Calculated properties

formula; case; theory; remark; ETS − EIS, with the adsorbed reactant as initial state [eV]
the reaction Ru(EtCp)(dmpd)* → Ru(CH3C(CH)CHC(CH2)CH3)(EtCp)* + H* on Ru(0001) precovered with 0.6 dmpd per nm²; 1.59 nm² cell, dmpd: 2,4-dimethylpentadienyl; r²SCAN+rVV10//rev-vdW-DF2; the same calculation in rev-vdW-DF2 missed its lab check on clean surfaces' barriers; 0.37